R-3m PtCoO2(0001) on Pnma Ca2Sn(100) | r2SCAN+rVV10 | minimum atom–atom distance between film and substrate 2.16 Å | interfacial dipole energy 5.84 eV
Fm-3m Au(111) on P63mc Ru7B3(0001) | r2SCAN+rVV10 | work of separation (WoS) 3.23 J/m² | minimum atom–atom distance between film and substrate 2.67 Å | Φ(film) − Φ(substrate) 0.684 eV
face-centered cubic Pt(111) on a TiO$_2$(101) (I4$_1$/amd) substrate, fit 2 | r2SCAN+rVV10 (remark: this method failed a lab check: work of separation) | work of separation (WoS) 0.839 J/m²
rhombohedral MoS$_2$(0001)/cubic InP(111)B interface | r2SCAN+rVV10 with HSE06 band edges | valence-band edge of the film above that of the substrate -0.842 eV | conduction-band edge of the film above that of the substrate -0.813 eV
Fmmm Cs2P3(111) on I-42d CuInSe2(101) | r2SCAN+rVV10 with HSE06 band edges | valence-band edge of the film above that of the substrate 1.04 eV | conduction-band edge of the film above that of the substrate 1.68 eV
orthorhombic CdP$_2$(100)/hexagonal ZnO(10-10) interface, fit 2 | r2SCAN+rVV10 with HSE06 band edges | valence-band edge of the film above that of the substrate 1.74 eV | conduction-band edge of the film above that of the substrate 1.34 eV
Y$_6$Cu$_2$In in Immm, no. 71 | r²SCAN | bulk modulus K 56 GPa
cubic La$_2$Hf$_2$O$_7$(110) on a tetragonal InGaSb$_2$(100) [zincblende (110)] substrate | r2SCAN+rVV10 | work of separation (WoS) 0.508 J/m² | minimum atom–atom distance between film and substrate 1.89 Å | interfacial dipole energy -1.23 eV